dissociation of cyclo[CCHCH2CH2CHCHCHCH]* into cyclo[CCHCH2CHCHCHCHCH]* and H* on the Si-terminated IrSi(011) surface (axes b < a < c)
functional: harmonic transition-state theory on RPBE//rev-vdW-DF2
log₁₀ of the forward rate constant k_f (s⁻¹) at 200 °C: 3.9
log₁₀ of the forward rate constant k_f (s⁻¹) at 300 °C: 5.6
log₁₀ of the forward rate constant k_f (s⁻¹) at 400 °C: 6.9
log10 of the reverse reaction rate per site in s⁻¹ at unit coverages and 300 °C: 7.2

Al,Ge-codoped polar orthorhombic (Pca2_1) ZrO2 with Al on 12.5% and Ge on 6.25% of the cation sites and compensating vacancies on 3.12% of the O sites, fully relaxed, single Zr26Al4Ge2O62 SQS
functional: DFT (LDA)
remark: the polar phase is strongly distorted
one third of the trace of the static dielectric tensor at fixed strain: 27.5
clamped static relative permittivity along a (long axis): 19.7
ε_22^S (static): 27.8
clamped static relative permittivity along the polar axis c: 35.0

low-cristobalite SiO2(101) with 4.9 single silanol groups per square nanometre, reaction O-H* + Cu(dmap)2 → O-Cu(dmap)* + Hdmap (first ligand exchange; dmap = 1-dimethylamino-2-propoxo), in-plane supercell area 1.63 nm²
functional: transition-state theory on rev-vdW-DF2//r²SCAN+rVV10
remark: r2SCAN+rVV10 missed its lab check on barriers; the products lie above the transition state
log10 of the rate coefficient in s⁻¹ for crossing the barrier out of the adsorbed state at 100 °C: 12.0

gas-phase dissociative electron attachment e⁻ + GeMe3Cl → GeMe2Cl + CH3⁻
functional: PBE0-D3(BJ)//ωB97X-D3(BJ)
remark: not checked against measurements
thermochemical threshold at 0 K: 3.39 eV

polar Pca2₁ ZrO2 with cation-site fractions of 3.12% Ca and 3.12% Mo, zero stress, single Zr30CaMoO64 SQS, homogeneous polarization switching via Pbcm, O ions crossing the cation planes
functional: DFT-PBEsol
remark: the same calculation in r2SCAN+rVV10 missed its lab check; real films switch at far lower fields
theoretical intrinsic coercivity from the steepest slope of the polarization-reversal path, forward: 14.9 MV/cm
ideal coercive field from the steepest point of the switching energy profile, backward: 15.5 MV/cm

CH2C(O)CHCC(ads) on CoSi2(111) with Si termination
functional: rev-vdW-DF2
remark: this method missed its lab check
formation energy taking CH4(g), H2O(g) and H2(g) as reference states: 6.55 eV

a-InGaZnO (In:Ga:Zn = 1:1:2), O atom (bonded to 1 In, 1 Ga and 2 Zn; 3.11 Å from the defect) at interstitial H (charge -1; as a hydroxyl; nearest metals Zn at 2.3 Å, Zn at 2.3 Å, Ga at 2.5 Å, Ga at 2.8 Å and In at 3.0 Å)
functional: DFT-r2SCAN
remark: not checked against measurements; a learned potential made the glass; metals trap two of the electrons, and in HSE06 such forms are almost never as stable as charge +1; without the cell's charged background, about 0.2 eV higher per unit of positive charge; with the core hole its sign may differ
initial-state O 1s binding energy relative to the average for oxygen in the defect-free film: 0.12 eV
initial-state contribution to the O 1s binding energy shift, referenced to the same atom with no defect present: -0.04 eV

gaseous Hf(NMe2)(OEt)⁺, doublet, cation of: (dimethylamido)(ethoxo)hafnium
functional: ωB97X-D3(BJ)
q_Hirshfeld(Hf): 0.94 e
Hirshfeld partial charge of the N(CH3)2 ligand: 0.08 e
Hirshfeld fragment charge of the ethoxido ligand: -0.02 e
Hirshfeld spin population on the Hf atom: 0.96
Hirshfeld spin population on the dimethylamido ligand: 0.02
OEt Hirshfeld spin population: 0.01